First-principles data

Within DFT (r2SCAN), La3 Rh8 Sr1 in R3m, rhombohedral is found to have a L* (CIELAB colour) of 81, a CIELAB a* of 5, a b* (CIELAB color) of 8 and a chroma in the CIE L*a*b* colour space of 9.

Ba4 Ca4 Sr5 in I4/m, tetragonal was studied in DFT (r2SCAN), where its formation enthalpy equals 0.0 eV/atom.

Ba1 Rb2 Se4 Th1 in P2/m, monoclinic was studied in r2SCAN with spin–orbit coupling, where its spin-splitting energy ΔE (VB) equals 0.00 meV, its k-linear spin-splitting coefficient of the valence band equals 0.00 eV Å, its conduction-band spin splitting Δ_c equals 0.00 meV and its conduction-band spin-splitting constant α equals 0.00 eV Å.

Ba2 Bi3 Ca1 Pd4 in P-4m2, tetragonal was studied in r2SCAN+rVV10, where its PDOS(E_F) of barium 5d orbitals per eV per atom of Ba equals 0.50, its PDOS(E_F) of calcium 3d orbitals per eV per atom of Ca equals 0.21, its PDOS(E_F) of palladium 4d orbitals per eV per atom of Pd equals 0.30, its PDOS(E_F) of bismuth 6s orbitals per eV per atom of Bi equals 0.038 and its PDOS(E_F) of bismuth 6p orbitals per eV per atom of Bi equals 0.57.

Cl6 Fr2 K1 Lu1 in Fm-3m, cubic was studied in r2SCAN+rVV10, where its shortest Lu–Cl distance equals 2.56 angstrom, its shortest K–Cl distance equals 2.94 angstrom and its shortest Fr–Cl distance equals 3.90 angstrom.

C10H10Cl2N2O8 in P2_1/c, monoclinic was studied in r2SCAN+rVV10, where its shortest H–N distance equals 1.02 angstrom, its shortest C–H distance equals 1.08 angstrom, its closest C–C contact distance equals 1.38 angstrom and its shortest O–Cl distance equals 1.45 angstrom.

H3PO3 in Pna21 was studied in r2SCAN+rVV10 shifted to the HSE06 gap, where its refractive index extrapolated to infinite wavelength equals 1.53, its electronic part of the relative permittivity (ε_el) equals 2.35, its refractive index at 589 nm equals 1.54, its optical anisotropy Δn in the long-wavelength limit equals 0.026, its birefringence value (Δn) at λ = 589 nm equals 0.027 and its ν_d equals 78.

In3 La7 in Immm, orthorhombic was studied in DFT (r2SCAN), where its ε_2 at 0.5 eV excluding the intraband (Drude) term equals 69, its ε_2 at 0.75 eV excluding the intraband (Drude) term equals 54, its ε_2 at 1 eV excluding the intraband (Drude) term equals 41, its ε_2 at 1.25 eV excluding the intraband (Drude) term equals 35, its ε_2 at 1.5 eV excluding the intraband (Drude) term equals 30 and its ε_2 at 2 eV excluding the intraband (Drude) term equals 25.

Cs2PdCl6 in Fm-3m was studied in r2SCAN with spin–orbit coupling, where its spin-splitting energy ΔE (VB) equals 0.00 meV, its k-linear spin-splitting coefficient of the valence band equals 0.00 eV Å, its conduction-band spin splitting Δ_c equals 0.00 meV and its conduction-band spin-splitting constant α equals 0.00 eV Å.

Within DFT (r2SCAN), B1 Ce1 Pt3 in P4mm, tetragonal is found to have an ε_2 at 3 eV excluding the intraband (Drude) term of 17 and an ε_2 at 5 eV excluding the intraband (Drude) term of 8.1.

Within DFT (r2SCAN), Fe5Co2Ni3 in C2/m is found to have a PDOS(E_F) of iron 3d orbitals per eV per atom of Fe of 0.61, a PDOS(E_F) of cobalt 3d orbitals per eV per atom of Co of 0.24 and a PDOS(E_F) of nickel 3d orbitals per eV per atom of Ni of 0.43.

Ca1 La2 Ni6 in P6/mmm, hexagonal was studied in DFT (r2SCAN), where its electric field gradient V_zz at Ca equals -1.86 ×10²¹ V/m², its EFG asymmetry (Ca) equals 0.00, its unsigned quadrupole coupling constant (QCC) of Ca equals 1.83 MHz, its Ca NQR frequency ν_NQR (highest line) equals 0.393 MHz, its electric field gradient V_zz at La equals -10.2 ×10²¹ V/m² and its EFG asymmetry (La) equals 0.00.